Ga2AlAs3(010) surface in #44, 6.0 Å film
functional: DFT-LDA
ionisation energy: 5.3 eV

RuPdGe2(100) surface in #4, 9.7 Å film
functional: DFT (PBEsol)
surface energy per unit area: 1.1 J/m^2